Simulation summary

With RPBE at r2SCAN's lattice, we obtain for Mg on Si's site in 4H-SiC (space group P63mc) (4H polytype, charge -2, C3v symmetry) an average distance between the defect Mg atom and 4 neighboring C atoms of 2.081 angstrom.